crystal  space group  case  theory  substitution energy [eV]
C15 TiCo2  Fd-3m  Mg substituting for Co, 1 in 16  PBEsol  1.77